DFT results

DFT (r2SCAN) predicts that Zr3TeSe2 in P-6m2 has a shear modulus of 71 GPa and an elastic modulus of 177 GPa.
r2SCAN+D4 gives CuBS in R3m a shear modulus of 65 GPa and an elastic modulus of 163 GPa.
DFT (r2SCAN) gives Cs3Bi2NbV2O12 in Cc a shear modulus of 20 GPa and an elastic modulus of 51 GPa.
DFT (r2SCAN) predicts that Zr3TaC4 in Cmmm has a shear modulus of 197 GPa and an elastic modulus of 471 GPa.
DFT (r2SCAN) gives CaSnTe2 in R-3m a shear modulus of 25 GPa and an elastic modulus of 63 GPa.
DFT (r2SCAN) gives tau-MnAl in P4/mmm a shear modulus of 83 GPa and an elastic modulus of 193 GPa.
DFT (r2SCAN) gives In4S3 in P4_2/m a shear modulus of 12 GPa and an elastic modulus of 30 GPa.
r2SCAN+rVV10 gives Pb2SiS4 in P2_1/c a shear modulus of 13 GPa and an elastic modulus of 34 GPa.
r2SCAN+U predicts that CaCrP2O7 in P2_1/c has a shear modulus of 40 GPa and an elastic modulus of 102 GPa.
DFT (r2SCAN) predicts that Mn2Al3 in P4_132 has a shear modulus of 62 GPa and an elastic modulus of 149 GPa.
r2SCAN+rVV10 gives Hf3Sn5S12 in P-1 a shear modulus of 36 GPa and an elastic modulus of 94 GPa.
DFT (r2SCAN) predicts that LiPtO(AsO4) in P-1 has a shear modulus of 44 GPa and an elastic modulus of 113 GPa.